We ran PBEsol+DMFT on MgNi2O3 in Cmmm, #65 (with the lattice vectors of MgCu2O3) and found that its largest screened d-shell local moment in the paramagnetic phase is 1.809 μB and its largest equal-time local magnetic moment of any d shell is 1.864 μB.
We ran PBEsol+DMFT on Mn2Au3 in I4/mmm, #139 ((001)-plane biaxial strain: +3%, cell clamped out of plane) and found that its largest screened d-shell local moment in the paramagnetic phase is 3.915 μB and its largest equal-time local magnetic moment of any d shell is 3.997 μB.
When Zr6AlCrO2 in Amm2, #38 (under 2 GPa pressure) is calculated with PBEsol+DMFT, the largest screened d-shell local moment in the paramagnetic phase is 0.679 μB, the largest equal-time local magnetic moment of any d shell is 2.224 μB and the ratio of the quasiparticle effective mass to the band mass is 1.157.
We ran PBEsol+DMFT on CsVAs2S7 in C2, #5 and found that its largest screened d-shell local moment in the paramagnetic phase is 1.941 μB and its largest equal-time local magnetic moment of any d shell is 2.332 μB.
We ran PBEsol+DMFT on PdGeS4 in P2/m, #10 and found that its largest screened d-shell local moment in the paramagnetic phase is 0.000 μB and its largest equal-time local magnetic moment of any d shell is 0.994 μB.
When GaVS4 in Pnc2, #30 is calculated with PBEsol+DMFT, the largest screened d-shell local moment in the paramagnetic phase is 0.249 μB, the largest equal-time local magnetic moment of any d shell is 1.823 μB and the ratio of the quasiparticle effective mass to the band mass is 1.237.
When Mg2TiSiN4 in Pmn2_1, #31 is calculated with PBEsol+DMFT, the largest screened d-shell local moment in the paramagnetic phase is 0.060 μB and the largest equal-time local magnetic moment of any d shell is 1.304 μB.
We ran PBEsol+DMFT on Cr3CoAl4 in P4/mmm, #123 and found that its largest screened d-shell local moment in the paramagnetic phase is 2.782 μB and its largest equal-time local magnetic moment of any d shell is 3.200 μB.
When TiWNiAl5 in P2, #3 is calculated with PBEsol+DMFT, the largest screened d-shell local moment in the paramagnetic phase is 0.195 μB, the largest equal-time local magnetic moment of any d shell is 1.656 μB and the ratio of the quasiparticle effective mass to the band mass is 1.179.
We ran PBEsol+DMFT on Fe6CoPtNi4 in Amm2, #38 and found that its largest screened d-shell local moment in the paramagnetic phase is 2.195 μB and its largest equal-time local magnetic moment of any d shell is 2.570 μB.
When Ti3Co4Ag in P3m1, #156 is calculated with PBEsol+DMFT, the largest screened d-shell local moment in the paramagnetic phase is 1.045 μB, the largest equal-time local magnetic moment of any d shell is 1.688 μB and the ratio of the quasiparticle effective mass to the band mass is 1.949.
We ran PBEsol+DMFT on NaLi2MoO4 in I-4, #82 and found that its largest screened d-shell local moment in the paramagnetic phase is 0.806 μB and its largest equal-time local magnetic moment of any d shell is 1.635 μB.